Compound	Space group	Case	Method	Result
Mg2CdZn2Te5	I-4m2	(100) surface, 4.4 Å film	DFT (r2SCAN)	surface formation energy 0.27 J/m^2
Si<sub>2</sub>CGe	No. 8	-	r²SCAN+rVV10	electronic DOS in a window of about ±0.2 eV centered on the Fermi energy 0.069 states/eV per atom
ScZr<sub>4</sub>N	No. 2	neutral Zr self-interstitial (Zr<sub>i</sub>), 36-atom cell	optPBE-vdW	electronic DOS in a window of about ±0.4 eV centered on the Fermi energy 0.963 states/eV per atom
Ag<sub>3</sub>Bi<sub>3</sub>ZrS<sub>8</sub>	No. 166	neutral antisite Ag on the Bi sublattice (Ag<sub>Bi</sub>), 30-atom cell, from the pure elements	DFT (r2SCAN)	formation energy E<sub>f</sub> 1.54 eV
Y3NiIn2Ga3	P-62m	(10-10) surface, 12.3 Å film	DFT-PBEsol	surface formation energy 1.04 J/m^2
MgZrPtAg	No. 216	substitutional Ta on the Zr site (Ta<sub>Zr</sub>), 1 in 8	DFT (r2SCAN)	electronic DOS in a window of about ±0.4 eV centered on the Fermi energy 0.579 states/eV per atom
Cr2RhN	P-6m2	-	r²SCAN+rVV10	electronic DOS in a window of about ±0.4 eV centered on the Fermi energy 0.836 states/eV per atom
ordered Sn<sub>0.75</sub>Ge<sub>0.25</sub>O<sub>2</sub>	No. 47	neutral Sn vacancy defect (Vac<sub>Sn</sub>) (site 1 of 3), 24-atom cell	DFT (r2SCAN)	average outward displacement of the defect's nearest neighbors 0.075 Å; maximum displacement of a host atom from its unrelaxed position 0.115 Å